DFT results

Formula; Symmetry; Case; Functional; Formation energy from the elements [eV per atom]
cubic AlBiO₃; -; relaxed from Pm-3m; WC; -2.11
orthorhombic AuCrFePt; Pmm2, no. 25; -; DFT (PBEsol); -0.02
W4S5Se3; Pm; Pm order with 46% unlike pairs; PET-OMAD-S+D3(BJ) (machine-learned potential); -0.85
orthorhombic Si₈TaTi₄Zr₃; Pmm2, no. 25; -; revPBE; -0.47